crystal & space group & system & theory & remark & result \\
\hline
TiMoMn4 & F-43m & -0.8% biaxial strain in the (001) plane & MACE-MPA-0 (machine-learned potential) & - & atomic volume 12.6 Å^3/atom \\
CrCo2Ge & P4/mmm & -0.8% biaxial strain in the (110) plane & OFR2 & - & net spin moment 1.00 μ_B/atom \\
Sn$_3$NiRu$_2$ & No. 65 & on the lattice of Fe2NiSn3 & DFT-PBEsol & - & isotropic aggregate V$_S$ 2.758 km s⁻¹; Debye temperature (elastic) 359.4 K \\
Pt$_3$OsY$_2$Si$_4$ & No. 115 & - & vdW-DF-C09 & doubtful: it includes the strain energy of another functional's geometry & formation enthalpy -1.03 eV/atom \\
AgAlF$_6$ & No. 148 & -3% uniaxial strain along [0001], other dimensions held & DFT-r2SCAN & doubtful: the average over energy may be far from the value at the Fermi level itself, and can even change the other way & electronic density of states near the Fermi level (within about 0.2 eV) 1.332 states/eV per atom \\
Mo$_2$TaS$_3$Se$_3$ & No. 8 & - & r2SCAN+D3(BJ) & - & formation enthalpy -0.98 eV/atom \\
CoMnB$_2$ & No. 26 & - & HSEsol & - & calculated band gap E$_g$ 0.00 eV \\
AlAs (aluminium arsenide) & No. 63 & - & DFT-PBEsol & - & electronic density of states near the Fermi level (within about 0.2 eV) 0.409 states/eV per atom \\
NbAlPb$_2$O$_6$ & No. 225 & - & DFT-PBEsol & - & calculated band gap E$_g$ 2.50 eV \\
C13H9NSe & P212121 & - & r2SCAN+D3(BJ) & - & maximum first-shell bond length around carbon 1.451 Å \\
Cs2CeI6 & P-3m1 & - & SG4 & - & calculated minimum direct energy gap 0.826 eV \\
BaCu2Se2 & Pnma & +2.4% biaxial strain in the (001) plane & DFT-PBEsol & - & hole effective mass (harmonic mean over directions) 0.273 m_0; total energy per atom referenced to zero strain 8.115 meV per atom; mean in-plane normal stress in the tension-positive convention 2.492 GPa \\